DFT results

Compound	Space group	Method	Energy of formation [eV/atom]
Y2CoPd	P4/mmm	DFT (r2SCAN)	-0.51
SrAs2	P21/m	r²SCAN+rVV10	-0.92
Sr2Pd4PtSn3	P-4m2	DFT (r2SCAN)	-0.68
V4CoRu5	P4/mmm	DFT (r2SCAN)	-0.25
YFeSb2	P4/nmm	DFT (r2SCAN)	-0.59
Fr3VBr6	R-3c	r²SCAN+U+rVV10	-1.62
La2Rh4PtB4	Fmmm	DFT (r2SCAN)	-0.75
La2IrCu3Ga4	P-4m2	DFT (r2SCAN)	-0.55
Ac2Ni2In	Cmmm	DFT (r2SCAN)	-0.37
Sr2CaSnN	P4/mmm	r²SCAN+rVV10	-0.87
RbCa2Cl5	Immm	r²SCAN+rVV10	-2.69
Au5Ga4	I4/m	DFT (r2SCAN)	-0.09
Rh5CuZn6	Immm	DFT (r2SCAN)	-0.42
TlEu2Se3	Immm	r²SCAN+rVV10	-1.74
ZrPt5Al	P4/mmm	DFT (r2SCAN)	-1.01
Tl3Cu2MgF9	P4/mmm	DFT (r2SCAN)	-2.27